First-principles data

Q: What does r2SCAN+rVV10 give for ZrO2 in the centrosymmetric, antipolar orthorhombic Pbca structure (film constrained in plane to the (001) net of the polar phase, biaxially strained by +1%, in its own energetically favored orientation)?
A: The Q_Bader(Zr), mean is 2.69 e and the Q_Bader(O), mean is -1.34 e.